DFT results

| formula | space group | case | method | remark | result |
|---|---|---|---|---|---|
| gaseous Te(CF3)2 | - | name: bis(trifluoromethyl)tellurium | ωB97M-V//ωB97X-D3(BJ) | - | energy change on structural relaxation of the cation after vertical ionization -0.26 eV; change in anion energy upon geometry optimization from the neutral structure -0.82 eV |
| Ru(0001), with a quarter layer of O in hcp hollows (2×2) | - | C atom (bonded to 2 F and C, and to O of the surface) of intact adsorbed hexafluorobutadiene, coverage 0.99 per nm² | PBEsol ΔSCF on r²SCAN+rVV10 geometries | not checked against measurements; at best metastable, as a reacted form is lower; a bond of the surface opens | work-function-corrected C 1s BE shift (adsorbate-free surface Φ added) relative to C bonded to 2 F and C in gas-phase C4F6 -0.85 eV |
| gas-phase reaction ScCl2(hmds) → ScCl2 + hmds | - | hmds: bis(trimethylsilyl)amido | a collision-limit estimate on PBE0-D3(BJ) | not checked against measurements | upper limit of log10 k∞ (k∞ in s⁻¹) at 200 °C -32.3; upper limit of log10 k∞ (k∞ in s⁻¹) at 300 °C -23.0; upper limit of log10 k∞ (k∞ in s⁻¹) at 400 °C -16.5 |
| a free-standing (101) film of 6 cation layers cut from polar orthorhombic (Pmn21) HfO2 | - | indexed on a 3.4 × 5.1 × 3.8 Å cell, with 1 × (F⁻ added on the positive face and O replaced by F on the negative face) per 26 Å² cell | HSE06 on r²SCAN+rVV10 geometries | not checked against measurements; it may have no barrier to the lower form; only metastable | ΔE_vac (P+ surface minus P− surface) 0.09 eV |
| ordered Sc0.125Al0.875N | No. 8 | Mg on the Al site (Mg_Al), alloy with ordered site occupancy, 2a crystallographic site with 4 adjacent nitrogen atoms, 1.91 Å away on average | DD-RSH-CAM | a lower state may be missing; a further charge may be stable; this method missed its lab check | lowest stable charge state -1 e |
| N on O's site in amorphous In-Ga-Zn oxide (In:Ga:Zn = 1:3:2) | - | at an O site originally bonded to Ga at 1.84 Å, Zn at 1.88 Å, In at 2.22 Å | DD-PBE0 | a learned potential made the glass; not checked against measurements, and a related check on crystals missed; a single hole may be bound too weakly; one site in one model | effective correlation energy U_eff 0.38 eV |
| third transition structure along the Si–N scission pathway for the aqueous reaction of OH⁻ with silicon nitride modeled as a Si(OH)3-NH2 cluster | - | 3 further explicit waters, etchant at 1 mol/L, associative path; at this point: H transfer | B3LYP-D4/C-PCM | - | Si–N distance to the leaving group 2.054 Å; magnitude of the imaginary frequency ν‡ 818 cm-1 |
| the gas-phase oxidative addition Ir(hfac)(CO)2 + H2 → IrH2(hfac)(CO)2 | - | hfac: hexafluoroacetylacetonate | PBE0-D3(BJ)//ωB97X-D3(BJ) | the same calculation in ωB97M-V missed its lab check on activation energies | activation enthalpy ΔH‡ at 298 K for the singlet pathway from isolated reactants 85.9 kJ/mol |